Simulation summary

Formula  Space group  Case  Method  Energy relative to the unstrained cell [meV/atom]  Mean in-plane stress, positive in tension [GPa]
Pb3SnTe4 (lead tin telluride)  C2/m, #12  +1% biaxial strain in the (001) plane  GFN1-xTB (tight binding)  2.452  1.349
HfWO5 (hafnium tungsten oxide)  Pm, #6  -1% biaxial strain in the (001) plane  PBEsol  3.652  -4.292